First-principles data

Compound  Space group  Case  Method  Remark  Surface energy γ [J m-2]
monoclinic LaMoO<sub>4</sub>  C2/c  (010) surface plane  r2SCAN  -  0.7
hexagonal Ba<sub>3</sub>CaGa<sub>3</sub>  P6<sub>3</sub>/mmc  (21-30) surface plane  r2SCAN  -  0.6
orthorhombic Cu<sub>2</sub>ZnSiSe<sub>2</sub>S<sub>2</sub>  Pmn2<sub>1</sub>  (110) surface plane  r2SCAN  -  0.3
L12 MnNi3  Pm-3m  (100) surface  r2SCAN  -  2.5
monoclinic V<sub>2</sub>Se<sub>3</sub>  C2/m  (20-1) surface plane  r2SCAN+rVV10  -  0.2
P2TeSe2  C2/m  (201) surface  r2SCAN+rVV10  -  0.2
orthorhombic Ta<sub>2</sub>Ge  Pnma  (210) surface plane  r2SCAN  -  2.1
hexagonal Y<sub>4</sub>SnN<sub>3</sub>  P6<sub>3</sub>/mmc  (21-30) surface plane  r2SCAN  perhaps lowered by a distortion  1.4
LiTl3Mo2O8  P63mc  (10-10) surface  r2SCAN  -  0.2
monoclinic LaNb<sub>3</sub>O<sub>9</sub>  C2/m  (001) surface plane  r2SCAN+rVV10  -  1.1
trigonal Ca<sub>3</sub>Au<sub>2</sub>Bi  P-3m1  (01-13) surface plane  r2SCAN+rVV10  -  0.7
tetragonal NiPdSn<sub>4</sub>  P4/mmm  (101) surface plane, nonmagnetic calculation  r2SCAN  -  0.6